- rhombohedral ordered Hf0.5Zr0.5C (11-20) surface (R-3m, No. 166), 9.9 Å thick film: PBE mean distance to the nearest neighbour 2.227 Å, distance between the film's outermost nuclei 8.078 Å, shortest distance between two atoms 2.169 Å